niobia [C2], conduction-band electrons | HSE06 + spin-orbit coupling | peak τ-scaled power factor σS²/τ at 300 K: 9.9 ×10¹⁰ W/(m K² s) | peak τ-scaled power factor σS²/τ at 600 K: 30 ×10¹⁰ W/(m K² s) | peak τ-scaled power factor σS²/τ at 900 K: 49 ×10¹⁰ W/(m K² s)
CaFeO14P4V [P1] | r2SCAN+U and HSE06 | ε(0): 8
AlCuMg14O16 [Pmmm] | HSE06 hybrid DFT | electronic dielectric constant: 3.12 | optical index n: 1.77 | optical birefringence: 0.010 | normal-incidence reflectance below the band gap: 0.077 | electronic dipole polarizability: 29.4 Å³ per formula unit
BaP10 [Cmc21], hole-type charge carriers | HSE06 + spin-orbit coupling | Seebeck coefficient α for a doping density of 1e+18/cm³ at 300 K: 573 μV/K | Seebeck coefficient α for a doping density of 1e+19/cm³ at 300 K: 377 μV/K | Seebeck coefficient α for a doping density of 1e+20/cm³ at 300 K: 194 μV/K | Seebeck coefficient α for a doping density of 1e+21/cm³ at 300 K: 46 μV/K